formula, space group, method, result
NiGaCrO4, No. 91, HSE06, optical dielectric constant 4.28; n 2.07; optical birefringence 0.005; sub-gap reflectivity R 0.121; clamped-ion polarisability 8.82 Å³ per formula unit
CsSmCdSe3, Cmcm, r²SCAN and r²SCAN+rVV10, optical dielectric constant 5.16; lattice contribution to the permittivity ε_latt 6.29; n 2.27; optical birefringence 0.327; sub-gap reflectivity R 0.151; clamped-ion polarisability 26.5 Å³ per formula unit